Simulation summary

Calculations on an ordered monolayer of the thiol C11H25NS (R-SH → RS* + ½ H2, R = 11-aminoundecyl) on unmodified iridium (111) (4.49 × 10¹⁴ molecules/cm², 2 per cell) with r2SCAN+rVV10 on rev-vdW-DF2 geometries (remark: not checked against measurements) yield a work function of the uncoated surface of 5.64 eV.